compound; system; theory; remark; result
adsorbate-free GaP(110); "etch step *GaBr2 + Br2(g) → *GaBr2-Br + Br (on 1 P), where Br is shared with Ga (Br2 splitting its Br-Br bond; once the site has reacted with 2 Br2), A_cell = 1.25 nm²"; HSE06-D3(BJ)//r²SCAN+rVV10; not checked against measurements; "binding energy of the reactant to the surface (negative if bound) -0.93 eV; reaction energy from separated reactants to product -2.88 eV"
a-In-Zn-O (cation ratio In:Zn = 1:2); "O atom (bonded to 1 In and 3 Zn; 3.86 Å from the defect) at an O vacancy holding two H (charge +2; as one H on metal and a hydroxyl; the missing O was bonded to 1 In and 3 Zn; nearest metals Zn at 1.7 Å, In at 1.9 Å, Zn at 2.2 Å, Zn at 2.7 Å and In at 3.3 Å)"; HSE06 on r²SCAN geometries; "such values missed their lab check; a learned potential made the glass"; C_Q(¹⁷O) 3.84 MHz